Simulation summary

At the PW6B95-D3(BJ)//ωB97X-D3(BJ) level, the gas-phase ligand-exchange reaction VCl4 + Si2H6 → VHCl3 + SiH3SiH2Cl (remark: not checked against measurements) shows an activation enthalpy at 298 K (from separated reactants, doublet path) of 93.1 kJ/mol.
At the r2SCAN with HSE06 band edges level, substitutional Cu on the Al site (CuAl) in ordered In0.5Al0.5P [P-4m2, No. 115] (remark: this method missed its lab check) shows a lowest stable charge of -2 e.
According to r²SCAN, a Zn atom (bonded to 4 O; 3.26 Å from the defect) at an O vacancy holding two H (charge 0; as two H on metals; the missing O was bonded to 3 Ga; nearest metals Ga at 1.8 Å, Ga at 2.1 Å, Ga at 2.2 Å, Zn at 3.4 Å and Ga at 3.5 Å) in amorphous Ga-Zn oxide (Ga:Zn = 2:1) (remark: not checked against measurements; a learned potential made the glass; with the core hole its sign may differ) has an initial-state Zn 1s binding-energy shift (relative to its element's mean in the defect-free film) of -0.21 eV and an initial-state Zn 1s binding-energy shift (relative to the same atom without the defect) of 0.03 eV.
At the r²SCAN level, a pair made of an O monovacancy and substitutional Ti on the Hf site (VO–TiHf) in baddeleyite-type hafnium oxide (lowest formation energy configuration for each q) (remark: the supercell may bias an open shell's anisotropy; not checked against measurements) shows a lowest principal value of the elastic dipole (positive if it expands the crystal) (charge 0) of -7.4 eV, a middle principal value of the elastic dipole (positive if it expands the crystal) (charge 0) of -4.0 eV and a highest principal value of the elastic dipole (positive if it expands the crystal) (charge 0) of -2.3 eV.